DFT (PBEsol) predicts that AsRhZr in #216 has a volume of 18.4 Å³/atom.
hybrid DFT (HSE06) gives a CsS2Sc(11-20) slab in #160 (5.7 Å slab) an ionisation energy of 4.38 eV.
hybrid DFT (HSE06) gives an AlLaLu2O6(0 1 0) slab in #31 (11.1 Å slab) an average nearest-neighbor distance of 1.984 Å, a film thickness measured between the outermost atomic centers of 9.397 Å and a smallest interatomic separation of 1.792 Å.
vdW-DF gives the (001) surface of HfVO4 in P21/c (9.7 Å film) an electron affinity (EA) of 4.98 eV.
DFT (PBEsol) predicts that Co3Cu4Al in P3m1 has an electronic density of states near the Fermi level (within about 0.4 eV) of 0.693 states/eV per atom, a DOS spin polarization near EF of -49.08 % and a largest atomic spin magnetic moment of 1.642 Bohr magnetons.
DFT (r2SCAN) predicts that the (010) surface of CuHg2InSe4 in Cm (4.2 Å film) has a computed minimum vertical band gap of 1.427 eV.
DFT (LDA) predicts that a sheet of GeC in P2/m (2 layers) has a work function φ of 4.62 eV.
DFT (r2SCAN) gives neutral V_Ba in Ba2CdO6Te in #225 (periodic cell with 30 atoms) an average outward relaxation of the first-neighbor shell around the defect of 0.076 Å and a displacement d_max of the most displaced host atom of 0.117 Å.